Calculated properties

thermal ALD of NiAl on Al-terminated NiAl(100) from Ni(tmeda)Cl2, then AlI3, then H2, doses: 10 Pa for 2 s then 100 Pa for 10 s then 100 Pa for 10 s, with 5 s purges, tmeda: tetramethylethylenediamine | a mean-field microkinetic model on r2SCAN+rVV10//rev-vdW-DF2 (worse than guessing on published processes) (remark: this model missed its lab check; growth from the precursor alone may be false; the precursor already loosens a ligand as it lands; the model has no sink for the precursor's carbon, so any that stays limits growth; the precursor may be bound too weakly, as this method favours another spin; self-limited growth, off the film's composition; not yet steady) | net areal density of Al atoms added per cycle at 300 °C: 0.00 atoms/nm² | net areal density of Ni atoms added per cycle at 300 °C: 0.23 atoms/nm²